Simulation summary

According to DFT (PBEsol), cubic cesium sodium gallium chloride (Cs2NaGaCl6) [Fm-3m] (remark: doubtful; without LO-TO splitting) has a top zone-centre optical mode of 288 cm^-1.